{"formula": "Sc₂AgAsSe₂", "sg": "I4̄m2", "xc": "vdW-DF-C09", "remark": "without LO-TO splitting", "top optical phonon [cm-1]": 276}
{"formula": "Ag₂Ti", "sg": "P6/mmm", "xc": "r²SCAN", "remark": "without LO-TO splitting", "top optical phonon [cm-1]": 189}